Calculated properties

rutile SnO2 [P42/mnm], N on O's site next to Zn on Sn's site, charge 0, spin 1/2, about C1 symmetry, nucleus: Sn with 6 O at 2.00 to 2.09 Å, 4.67 Å from the atom with the most spin by hybrid DFT (HSE06) (remark: the isotropic part lacks core polarization) → smallest-magnitude ¹¹⁹Sn A-tensor principal component 16.4 MHz, principal ¹¹⁹Sn hyperfine coupling constant of intermediate magnitude 17.1 MHz, tin-119 hyperfine tensor eigenvalue with the largest absolute value 17.5 MHz